First-principles data

gamma′-Cu3Al
functional: PBEsol
mean atomic volume: 12.0 Å3/atom